Calculated properties

Within HSE06 on r²SCAN geometries, the 24 In atoms in underdense amorphous InGaZnO$_{4}$ of density 4.75 g/cm³ (sample 6, generated by quenching, no defect introduced) (remark: such values missed their lab check, which had only other elements; a learned potential made the glass) is found to have a mean absolute ¹¹⁵In quadrupolar coupling constant C_Q over all sites of 232 MHz, a magnitude of the ¹¹⁵In quadrupole coupling constant C_Q averaged over the 3 atoms with 4 O nearest neighbors of 228 MHz, a magnitude of the ¹¹⁵In quadrupole coupling constant C_Q averaged over the 16 atoms with 5 O nearest neighbors of 226 MHz and a magnitude of the ¹¹⁵In quadrupole coupling constant C_Q averaged over the 5 atoms with 6 O nearest neighbors of 254 MHz.
Within ωB97M-V/C-PCM//B3LYP-D4, aqueous acid attack by H$_{3}$O⁺ on cluster-modeled SiO$_{2}$ (SiF$_{3}$-OSi(OH)$_{3}$) with hydrolytic Si-O bond rupture (3 additional explicit water molecules, 1 M etchant, associative mechanism) (remark: this method missed its lab check; probably too high, as the hydronium must stay beside the bond) is found to have a Gibbs energy of the third reaction intermediate (adduct) minus the summed Gibbs energies of the individual reactants at 25 °C of 68.7 kJ mol⁻¹, a Gibbs free energy of the fourth transition state (Si-O bond cleavage) relative to the separated reactants at 25 °C of 74.7 kJ mol⁻¹ and a G$_{rel}$ of the product complex (25 °C, reference: infinitely separated reactants) of 54.6 kJ mol⁻¹.
Within ωB97M-V//ωB97X-D3(BJ), the gas-phase dissociation RuFCl2⁺ → RuFCl + Cl⁺ (remark: not checked against measurements; a ground state's spin is unsure) is found to have an E$_{diss}$ at 0 K of 5.31 eV.
MoCl5 adsorbed on Ru(0001) surface with a full monolayer of hydrogen adsorbed at fcc sites (1.01 nm² surface unit cell) was studied in transition-state theory on rev-vdW-DF2//r²SCAN+rVV10 (remark: not checked against measurements; another reaction may be faster; crowded by its periodic images; the adsorbed molecule is an ion), where its Arrhenius activation energy of molecular desorption at 250 °C equals 0.52 eV, its common logarithm of k$_{des}$ in s⁻¹ for the molecularly adsorbed species leaving intact at 150 °C equals 10.6, its common logarithm of k$_{des}$ in s⁻¹ for the molecularly adsorbed species leaving intact at 250 °C equals 11.8, its common logarithm of k$_{des}$ in s⁻¹ for the molecularly adsorbed species leaving intact at 350 °C equals 12.6 and its common logarithm of k$_{des}$ in s⁻¹ for the molecularly adsorbed species leaving intact at 450 °C equals 13.1.
Within transition-state theory on rev-vdW-DF2//r²SCAN+rVV10, the reaction [C4H9O3P]H* + Ru(EtCp)(dmpd) → [C4H9O3P]Ru(EtCp)* + Hdmpd (Ru(EtCp)(dmpd) = (2,4-dimethylpentadienyl)(ethylcyclopentadienyl)ruthenium) at a full inhibitor layer of butylphosphonic acid (bound by BuPO3H2 + OH* → PC4H10O3* + H2O; 3.4 per nm²), less one molecule per cell, on amorphous SiO2 with 4.1 OH per nm² (1.45 nm² cell, gas at 10 Pa) (remark: not checked against measurements; one patch of a glass that a learned potential made; the slab has a lower form; with estimated vibrations) is found to have an Arrhenius-form activation energy for release of the gaseous product from the surface at 250 °C of 1.67 eV and a base-10 logarithm of the product desorption rate constant in s⁻¹ at 250 °C of 3.5.
Within r²SCAN+rVV10, a surface F atom (bonded to 2 Hf; 1.1 Å below the adsorbate-free surface's top heavy atom; one of 2 alike) beside intact adsorbed aniline on fluorinated monoclinic HfO2(-111), with 18.3 F per nm² (coverage 0.76 per nm²) (remark: the surface is metastable, as it has a lower form; a bond of the surface opens) is found to have a distance from F to its nearest bonded Hf neighbour of 2.05 angstrom and a longest F–Hf bond length of 2.14 angstrom.
the reaction Ir(cod)* → Ir* + cod* on Ir(211) (cod: 1,5-cyclooctadiene) was studied in RPBE//rev-vdW-DF2 (remark: this method puts whole depositions too far uphill), where its energy of reaction with all species adsorbed separately equals 0.26 eV.
Within PBEsol on r²SCAN geometries, slip by 1/2[1-11] on (110) in IrAl [Pm-3m] (under 2% compressive biaxial strain in the plane) (remark: not checked against measurements; the energy rises all the way to the end) is found to have an unstable stacking fault energy γ$_{usf}$ with relaxation only normal to the slip plane of 1198 mJ/m².
Magnesium in an interstitial position (Mg$_\text{i}$) in β-Si$_{3}$N$_{4}$ [P6$_{3}$/m] (+2 charge state, 1 × 10²⁰ defects per cm³, excluding scattering by free carriers, isotropic average) was studied in PBEsol (partly with r²SCAN force constants) + T-matrix and Boltzmann transport (remark: the same calculation in r2SCAN missed its lab check on dopants that give free carriers; the defect's scattering is probably a little low; this method makes the pure crystal's conductivity far too high; a defect's relative effect may be much too large; rough, as an atom is too loosely held to be harmonic), where its relative reduction in κ$_{ph}$ (300 K) equals 28 %.
Interstitial hydrogen diffusion in NbAl$_{3}$ [I4/mmm] (over-barrier hopping only, D$_{min}$ direction [001]) was studied in r²SCAN + harmonic transition-state theory (remark: not checked against measurements), where its log₁₀[D(100 °C)/(m² s⁻¹)] equals -19.0, its log₁₀[D(400 °C)/(m² s⁻¹)] equals -12.8, its log₁₀[D(800 °C)/(m² s⁻¹)] equals -9.9, its activation energy for diffusion from the Arrhenius slope at 400 °C equals 1.04 eV and its log10 of the diffusion pre-exponential factor D$_{0}$ (m²/s) at 400 °C equals -5.0.
Within scalar-relativistic r²SCAN, an isolated pair of neutral Al and Fe atoms (lowest electronic state found, classical scattering by the repulsive part of the potential, Fe striking Al at rest, by laboratory energy) (remark: not checked against measurements) is found to have a nuclear stopping cross section at 307 eV of 387 eV Å², a nuclear stopping cross section at 921 eV of 689 eV Å², a nuclear stopping cross section at 3070 eV of 1080 eV Å² and a nuclear stopping cross section at 9209 eV of 1470 eV Å².
Within r²SCAN-D4//ωB97X-D3(BJ), the gas-phase ion-pair formation e⁻ + Mg(OMe)2 → Mg(OMe)⁺ + OCH3⁻ + e⁻ (remark: not checked against measurements) is found to have a thermochemical threshold at 0 K of 9.81 eV.
Within HSE06 on r²SCAN+rVV10 geometries, Hf$_{0.5}$Zr$_{0.5}$O$_{2}$:Sc (Pca2₁, 6.25% cation-site substitution, 1.56% of O sites vacant for charge balance) ((111) film, -3% biaxial strain, Hf$_{15}$Zr$_{15}$Sc$_{2}$O$_{63}$ SQS cell, homogeneous polarization switching via the tetragonal phase) (remark: not checked against measurements; probably an upper bound) is found to have a transition-state energy for polarization switching, relative to the initial polar state of 13.6 meV per formula unit.
Within a collision-limit estimate on r²SCAN-D4//PBE0-D3(BJ) with Lindemann falloff, the gas-phase reaction SiCl2(CH3)2 → SiCl2(CH2)(CH3) + H (remark: not checked against measurements) is found to have a log10 of the upper limit to the rate constant in s⁻¹ at 300 °C in 100 Pa of N$_{2}$ of -19.5.
The reaction MoCl5 → MoCl5* (between the inhibitors) at a full inhibitor layer of butylamine (bound by BuNH2 → C4H10N* + ½ H2; 5.9 per nm²), less one molecule per cell, on clean Mo(110) surface (1.54 nm² surface unit cell) was studied in r²SCAN+rVV10 (remark: not checked against measurements; the top may be a constrained point on the way into the layer), where its TS energy relative to separated reactants equals -1.49 eV.
An O atom (bonded to 1 Ga and 2 Zn; to 1 Ga and 3 Zn without the defect; 2.69 Å from the defect) at an O vacancy holding one H (charge +1; as H on metal; the missing O was bonded to 1 In, 1 Ga and 2 Zn; nearest metals Ga at 1.9 Å, Zn at 2.0 Å, In at 2.5 Å, Zn at 2.6 Å and Zn at 3.3 Å) in non-crystalline In–Ga–Zn oxide with [In]:[Ga]:[Zn] = 1:1:4 was studied in DFT (r2SCAN) (remark: such values missed their lab check; a learned potential made the glass; the sign means little, as η is near 1), where its ¹⁷O quadrupolar coupling constant C_Q equals -1.83 MHz and its EFG tensor asymmetry equals 0.92.